| crystal | space group | system | theory | nearest-neighbour distance d_NN of Si (neighbour: S), charge +4 [Å] | nearest-neighbour distance d_NN of Si (neighbour: S), charge +2 [Å] | nearest-neighbour distance d_NN of Si (neighbour: S), charge 0 [Å] | nearest-neighbour distance d_NN of Si (neighbour: S), charge -2 [Å] |
|---|---|---|---|---|---|---|---|
| ordered GeSe0.75S0.25 | P-1, No. 2 | interstitial Si atom, alloy with an ordered atomic arrangement | DD-RSH-CAM | 2.14 | 2.14 | 2.15 | 2.12 |